1. Ge(100)-(2×1) with one OH and one H coadsorbed on each dimer in a non-alternating arrangement along the row, surface Ge atom (bonded to 3 Ge, and to I of the adsorbate; 1.7 Å below the adsorbate-free surface's top heavy atom) beside reacted SiH2I2 (split into H3IO2Si (with H2O2 from the slab, with no bond to the surface), H (on Ge) and I (on Ge)), adsorbed at an areal density of 0.78/nm²: r²SCAN+rVV10 (remark: other products may be lower) shortest Ge–Ge bond length 2.45 Å, max. Ge-Ge bond distance 2.51 Å, Ge–I bond length to the adsorbate 2.59 Å